We ran PBE on a bcc Fe(001) slab (t_film = 9.9 Å) and found that its density of electronic states g(E) within roughly 0.2 eV on either side of the Fermi level is 1.119 states/eV per atom, its spin polarization around the Fermi energy is -19.92 % and its max. atomic spin moment ms is 2.932 Bohr magnetons.